Calculated properties

Crystal & Symmetry & Case & Method & Remark & Result & experimental value \\
\hline
niobium monosulfide & P3m1, No. 156 & $\mathrm{Cu_{Nb}}$, 1 in 18 & vdW-DF-cx & doubtful: it includes the strain energy of another functional's geometry & substitution energy 1.60 eV & - \\
Bi5Sb7 & - & (010) film, about 13 Å thick ({11-20} on the underlying hexagonal axes), with P for the outermost Sb & hybrid DFT (HSE06) & - & calculated smallest direct gap 0.641 eV & - \\
LiSr$_2$RuO$_6$ (100) surface & I4/m, No. 87 & 5.4 Å film & hybrid DFT (HSE06) & - & ionization potential 6.59 eV & - \\
MgHg$_3$SeTe$_3$ (11$\bar{2}$0) surface & R3m, No. 160 & 4.5 Å film & HISS & - & ionization potential 5.99 eV & - \\
zinc-blende SiGe & F-43m & Rh substituting for Si, 1 in 16 & HLE16 & - & calculated widest gap near the Fermi level 0.685 eV; calculated gap between filled and empty levels 0.000 eV & Si0.5Ge0.5 (alloy, amorphous): optical gap 1.45 eV (film, hydrogenated a-Si,Ge:H, about 50 at.% Ge, glow discharge, Tauc plot) \\
Al$_7$PAs$_6$ & Cm, No. 8 & $\mathrm{Si_{P}}$, 1 in 5 & hybrid DFT (HSE06) & - & calculated widest gap near the Fermi level 1.889 eV; calculated gap between filled and empty levels 0.000 eV & - \\
perovskite rubidium calcium hydride & - & - & HSEsol & - & hole mass (harmonic mean over directions) 1.443 m_e; shear modulus (Hill average) 20.86 GPa; Young's modulus (Hill average) 49.61 GPa; elastic constant C11 57.96 GPa; elastic constant C12 10.90 GPa; elastic constant C44 19.25 GPa & - \\
Ba$_9$In$_4$N & P$\bar{1}$, No. 2 & neutral $\mathrm{V_{In}}$, 28-atom cell, from the pure elements & hybrid DFT (HSE06) & doubtful: it includes the strain energy of another functional's geometry & formation energy 0.89 eV & - \\
Sn$_3$Si$_{13}$ & Cm, No. 8 & neutral $\mathrm{Sn_{Si}}$ (site 3 of 13), 48-atom cell, Sn-rich & hybrid DFT (HSE06) & doubtful: it includes the strain energy of another functional's geometry & formation energy 0.23 eV & - \\
Hf$_4$CuP (101) surface & P4/mcc, No. 124 & 4.0 Å film & DFT (PBEsol) & - & density of states within about 0.2 eV of the Fermi level 0.932 states/eV per atom & - \\
Mg$_3$Sc$_3$Rh$_2$ & P$\bar{6}$2m, No. 189 & neutral $\mathrm{V_{Mg}}$, 24-atom cell, from the pure elements & hybrid DFT (HSE06) & doubtful: it includes the strain energy of another functional's geometry & formation energy 1.02 eV & - \\
Ba$_2$AgAuAs$_2$ & P$\bar{6}$m2, No. 187 & - & DFT (LDA) & doubtful: it includes the strain energy of another functional's geometry & formation energy -0.88 eV per atom & - \\
In5Sn & R32 & (10-10) surface, 9.9 Å film & BEEF-vdW & - & calculated band gap 0.00 eV & - \\
Sc$_6$IrCo$_5$ (010) surface & Cmmm, No. 65 & 19.7 Å film & DFT (r2SCAN) & - & mean distance to the nearest neighbour 2.690 Å; distance between the film's outermost nuclei 17.83 Å; shortest distance between two atoms 2.628 Å & - \\
low cristobalite (silica) & - & (001) slab, 8.8 Å film & DFT (r2SCAN) & - & electron affinity 4.02 eV & SiO2 (phase not stated): electron affinity 0.9 eV \\
Cs4NiO4 & C2/m & - & hybrid DFT (HSE06) & - & largest spin moment on one atom 1.026 μB & - \\
Hf3Zn2 & P4/mmm & (110) surface, 9.1 Å film & DFT (r2SCAN) & - & mean distance to the nearest neighbour 2.825 Å; distance between the film's outermost nuclei 7.115 Å; shortest distance between two atoms 2.739 Å & - \\
Fe$_6$Co$_3$Ni$_3$Pt$_2$ & Amm2, No. 38 & - & EV93 & - & density of states within about 0.4 eV of the Fermi level 0.906 states/eV per atom; spin polarisation near the Fermi level -65.95 %; largest spin moment on one atom 2.822 μB & - \\
Gd$_2$CoAl$_4$Ge$_2$ & I4/mmm, No. 139 & - & MACE-MPA-0 (machine-learned potential) & - & volume 18.9 Å³ per atom & - \\
LaY$_4$Au$_5$ (110) surface & P4/mmm, No. 123 & 10.0 Å film & PET-OMat-S (machine-learned potential) & - & surface energy 0.79 J/m² & - \\
Ni3Cu4 & C2/m & (100) surface, 12.3 Å film & DFT (PBEsol) & - & surface energy 2.11 J/m² & - \\
Pt$_3$Cu$_2$ & R$\bar{3}$m, No. 166 & - & DFT (PBEsol) & without LO-TO splitting & highest zone-center phonon frequency 248 cm⁻¹ & - \\
HfZr$_2$TiTe$_8$ & P2/m, No. 10 & freestanding sheet, 1 layer & rVV10 & doubtful & density of states within about 0.2 eV of the Fermi level 0.282 states/eV per atom & - \\
Ti$_4$Nb$_4$Mo$_4$CoCu$_3$ & P$\bar{4}$3m, No. 215 & - & DFT (PBEsol) & - & calculated band gap 0.00 eV & - \\
Hf$_2$Ge & I4/mcm, No. 140 & $\mathrm{Zr_{Hf}}$, 1 in 16 & rev-vdW-DF2 & - & density of states within about 0.4 eV of the Fermi level 0.455 states/eV per atom & - \\
BiSbSeTe$_2$ & P2/m, No. 10 & - & TM & - & calculated band gap 0.19 eV & - \\
NbW2Mo4 & Fmmm & (110) surface, 5.1 Å film & DFT (r2SCAN) & - & surface energy 3.22 J/m² & - \\
Np2NSb & R-3m & (11-20) surface, 8.3 Å film & DFT (PBEsol) & - & mean distance to the nearest neighbour 2.493 Å; distance between the film's outermost nuclei 6.573 Å; shortest distance between two atoms 2.231 Å & - \\
WCr$_8$ (110) surface & I4/mmm, No. 139 & 18.2 Å film & r2SCAN+rVV10 & - & density of states within about 0.2 eV of the Fermi level 0.752 states/eV per atom & - \\
CrRh$_3$ & P6$_3$/mmc, No. 194 & - & r2SCAN-L & doubtful & net magnetic moment 0.37 μB per atom & - \\
Ca$_2$Pt$_7$GaSi$_3$ & I$\bar{4}$m2, No. 119 & $\mathrm{As_{Si}}$ (5-fold site), 1 in 6 & DFT (PBEsol) & - & density of states within about 0.4 eV of the Fermi level 0.323 states/eV per atom & - \\
Y$_6$In$_5$Ga (010) surface & Cmmm, No. 65 & 15.6 Å film & r2SCAN+D3(BJ)-ATM+SOC & - & density of states within about 0.2 eV of the Fermi level 0.635 states/eV per atom & - \\